First-principles data

Calculations on Se substituting for Cl (Se<sub>Cl</sub>) (site 1 of 6) in TcKCl<sub>3</sub> in Cc (substitution level 1/24) with vdW-DF-cx yield a total spin magnetic moment of the cell of 0.999 μB and a maximum site-projected spin moment of 0.449 μB. With GGA-PBEsol, we obtain for the (001) facet of Bi<sub>4</sub>Ti in C2/c (9.0 Å thick) a surface energy per unit area of 0.6 J/m². Calculations on a (100)-oriented film of Cu<sub>3</sub>TlSe<sub>2</sub> (~14 Å thick, outermost Se replaced by Te) with HSE12s yield a calculated electronic band gap of 0.0 eV. With HSE, we obtain for SiO2 in P1 a calculated widest gap in the density of states around E<sub>F</sub> of 7.517 eV and a calculated energy gap between occupied and unoccupied states of 7.517 eV. Experiment gives SiO2 (phase not stated) a band gap of 9.0 eV (300 K). With BEEF-vdW, we obtain for Bi substituting for Se (Bi<sub>Se</sub>) (site 1 of 4) in MoNbTi<sub>2</sub>Se<sub>8</sub> in P1 (substitution level 1/32) a DOS near E<sub>F</sub> (about ±0.4 eV) of 0.611 states/eV per atom. With r²SCAN, we obtain for Ga<sub>6</sub>P<sub>3</sub>As<sub>2</sub>Sb in Pm a unit-cell parameter a of 5.619 Å, a b-axis length of 3.985 Å and a c-axis length of 11.97 Å. With GGA-PBEsol, we obtain for the (110) surface of K2OsBr6 in C2/m (17.6 Å film) a surface energy per unit area of 0.1 J/m². With GGA-PBEsol, we obtain for Fe substituting for Ru (Fe<sub>Ru</sub>) in Ru<sub>2</sub>MgGe<sub>2</sub> in P4/mbm (substitution level 1/12) a DOS near E<sub>F</sub> (about ±0.4 eV) of 0.401 states/eV per atom. Calculations on In<sub>12</sub>La<sub>3</sub>Mg in P4/mmm with vdW-DF2 yield a DOS near E<sub>F</sub> (about ±0.4 eV) of 0.477 states/eV per atom. Calculations on the (110) surface of Co2ZnAl3 in P4/mmm (8.1 Å film) with HSEsol (remark: doubtful: it includes the strain energy of another functional's geometry) yield a surface energy per unit area of 1.6 J/m². Calculations on a neutral Rh vacancy (site 2 of 3) in Mo3Rh5 in Amm2 (32-atom cell) with GGA-PBEsol yield a DOS near E<sub>F</sub> (about ±0.4 eV) of 0.827 states/eV per atom. With LDA, we obtain for As substituting for Si (As<sub>Si</sub>) in ThSi2-type yttrium disilicide in I4<sub>1</sub>/amd (substitution level 1/20) a DOS near E<sub>F</sub> (about ±0.4 eV) of 0.432 states/eV per atom. With BEEF-vdW, we obtain for neutral antisite Ni on the U sublattice (Ni<sub>U</sub>) in Al<sub>3</sub>Ni<sub>2</sub>U in Cmmm (36-atom supercell, elemental reference states) (remark: doubtful: it includes the strain energy of another functional's geometry) a ΔE<sub>f</sub> of 2.8 eV. With PET-MAD-S 1.6 (machine-learned potential), we obtain for InPt<sub>2</sub>La<sub>2</sub> in P4/mbm (remark: without LO-TO splitting) a highest Γ-point phonon frequency of 153 1/cm. With BEEF-vdW, we obtain for a neutral missing Se atom (v<sub>Se</sub>) (4-fold site) in Sn<sub>3</sub>TeSe<sub>3</sub> in P2<sub>1</sub>/m (28-atom supercell, elemental reference states) (remark: doubtful: it includes the strain energy of another functional's geometry) a ΔE<sub>f</sub> of 0.6 eV. Calculations on the (10-10) facet of Co<sub>3</sub>Ti in P6<sub>3</sub>/mmc (10.9 Å thick) with r²SCAN (remark: doubtful) yield a vacuum work function of 4.8 eV. With r²SCAN+rVV10, we obtain for the (100) facet of AlCo<sub>2</sub>YC in Cmcm (7.6 Å thick) a surface energy per unit area of 2.5 J/m². Calculations on CdCu<sub>2</sub>SiS<sub>3</sub>Se in Cm with GGA-PBEsol yield a conduction-band effective mass of 0.15 m₀. Calculations on a neutral missing Ru atom (v<sub>Ru</sub>) in In<sub>5</sub>RuY in P4/mmm (28-atom simulation cell) with GGA-PBEsol yield a DOS near E<sub>F</sub> (about ±0.4 eV) of 0.387 states/eV per atom. With r²SCAN, we obtain for Sb substituting for P (Sb<sub>P</sub>) in BeK<sub>4</sub>P<sub>2</sub> in R-3m (substitution level 1/14) a unit-cell parameter a of 5.599 Å, a c-axis length of 25.34 Å, a mean separation between the doped site and its nearest neighbour (NN) of 2.280 Å and a ΔV/V (per-atom volumes) of 1.811 %. Calculations on the (100) facet of MgRb<sub>2</sub>Cl<sub>2</sub>I<sub>2</sub> in I4/mmm (10.2 Å thick) with r²SCAN yield an ionisation energy of 5.7 eV. Calculations on BaSr3S2H4 in Cm with GGA-PBEsol yield a volume of 22 Å3/atom. With r²SCAN+D3(BJ)-ATM, we obtain for ScInN2 in P3m1 (remark: doubtful: it includes the strain energy of another functional's geometry) a ΔE<sub>f</sub> of -1.0 eV atom⁻¹. Calculations on neutral antisite Ag on the Se sublattice (Ag<sub>Se</sub>) in Ag<sub>2</sub>Ba<sub>2</sub>SeTeF<sub>2</sub> in P4mm (32-atom simulation cell) with r²SCANh (remark: doubtful) yield a calculated widest gap in the density of states around E<sub>F</sub> of 1.557 eV and a total spin magnetic moment of the cell of 1 μB.